Calculations on La2Cu3Si3 (Amm2) with r2SCAN (remark: metallic, and in good metals electrons carry most of the heat) yield a K/μ of 1.65, a longitudinal wave speed cL of 5.44 km/s, a transverse speed of sound of 3.15 km/s, a Debye sound velocity vD of 3.50 km/s, a Debye characteristic temperature of 393 K and a minimum phonon thermal conductivity of 0.93 W/m-K.

Calculations on KBiF6 (#206) with r2SCAN yield a K/μ of 2.29, a longitudinal wave speed cL of 2.54 km/s, a transverse speed of sound of 1.33 km/s, a Debye sound velocity vD of 1.49 km/s, a Debye characteristic temperature of 172 K and a minimum phonon thermal conductivity of 0.43 W/m-K.

Calculations on Sc2Pt4GaAl (#164) with r2SCAN (remark: metallic, and in good metals electrons carry most of the heat) yield a K/μ of 3.56, a longitudinal wave speed cL of 4.38 km/s, a transverse speed of sound of 1.98 km/s, a Debye sound velocity vD of 2.23 km/s, a Debye characteristic temperature of 258 K and a minimum phonon thermal conductivity of 0.70 W/m-K.

With r2SCAN, we obtain for CaFeNiP2 (#119) (remark: metallic, and in good metals electrons carry most of the heat) a K/μ of 1.10, a longitudinal wave speed cL of 5.57 km/s, a transverse speed of sound of 3.57 km/s, a Debye sound velocity vD of 3.92 km/s, a Debye characteristic temperature of 475 K and a minimum phonon thermal conductivity of 1.2 W/m-K.